When rhombohedral Y3GaAlN5 in R3m is calculated with PBEsol0+SOC, the volume is 15 Å³ per atom.

When hexagonal TiAgAl in P63/mmc is calculated with EAM (force field) (remark: doubtful: it relaxed to a cell whose proportions differ from the given one's by over 8%), the volume is 18 Å³ per atom.